Calculated properties

r2SCAN gives the (010) facet of InAlTe3 (Cc, No. 9) an ionization potential of 5.22 eV.
r2SCAN predicts that the (01-12) facet of HgCdO2 (R-3m, No. 166) has an ionization potential of 5.34 eV.
r2SCAN predicts that the (100) facet of ScAsO3 (P21/m, No. 11) has an ionization potential of 6.36 eV.
r2SCAN+rVV10 gives the (001) facet of Pb2InI5 (I4/mcm, No. 140) an ionization potential of 5.99 eV.
r2SCAN gives the (11-20) surface of Zn5TeSe4 (R3m) an ionization potential of 5.68 eV.
r2SCAN gives the (10-14) facet of NaTaN2 (R-3m, No. 166) an ionization potential of 4.22 eV.
r2SCAN gives the (010) surface of Sr3In2(AsO4)4 (P21/c) an ionization potential of 6.85 eV.
r2SCAN+rVV10 predicts that the (0001) facet of TlBiSe2 (R-3m, No. 166) has an ionization potential of 4.32 eV.
r2SCAN predicts that the (10-1) surface of Ca2YNbO6 (P21/c) has an ionization potential of 5.82 eV.
r2SCAN gives the (201) facet of TlIn3S5 (C2/m, No. 12) an ionization potential of 6.08 eV.
r2SCAN predicts that the (010) facet of MgIn2GeN4 (Pc, No. 7) has an ionization potential of 4.92 eV.
r2SCAN predicts that the (20-1) facet of CaV2O6 (C2/m, No. 12) has an ionization potential of 8.55 eV.
r2SCAN predicts that the (110) surface of Ca2LaGeN (P4/mmm) has an ionization potential of 1.92 eV.
r2SCAN gives the (11-1) facet of Cs3BAs2 (C2/c, No. 15) an ionization potential of 2.78 eV.
r2SCAN predicts that the (010) facet of Zr2SnO5 (Pmmn, No. 59) has an ionization potential of 5.17 eV.
r2SCAN predicts that the (112) facet of ZrSn4O10 (P-1, No. 2) has an ionization potential of 7.71 eV.
r2SCAN+D4 gives the (0001) surface of MoSeS (P-3m1) an ionization potential of 4.84 eV.
r2SCAN predicts that the (010) facet of CsCdAuS2 (Cmme, No. 67) has an ionization potential of 2.92 eV.
r2SCAN gives the (11-20) surface of CdInSbTe (R3m) an ionization potential of 5.11 eV.
r2SCAN gives the (100) facet of BeGa2S4 (I-4, No. 82) an ionization potential of 6.47 eV.
r2SCAN+rVV10 gives the (10-1) facet of Ba2Cu2Cd2S5 (C2/m, No. 12) an ionization potential of 4.53 eV.
r2SCAN predicts that the (102) surface of CdZn3O4 (I-42m) has an ionization potential of 5.90 eV.
r2SCAN gives the (0001) facet of CaBi2Te4 (R-3m, No. 166) an ionization potential of 5.76 eV.
r2SCAN+rVV10 gives the (010) facet of MgCd2Se3 (Imm2, No. 44) an ionization potential of 6.31 eV.